{"compound": "Na2CuRhCl6", "space_group": "R3", "method": "r2SCAN+D3(BJ)", "formation energy from the elements [eV/atom]": -1.32}
{"compound": "ThSe2Cl2", "space_group": "C2/m", "method": "rev-vdW-DF2", "formation energy from the elements [eV/atom]": -1.71}
{"compound": "Ti3TaAl2C2", "space_group": "P3m1", "method": "PBEsol", "formation energy from the elements [eV/atom]": -0.74}
{"compound": "CsBiF4", "space_group": "P4/mmm", "method": "PBEsol", "formation energy from the elements [eV/atom]": -2.59}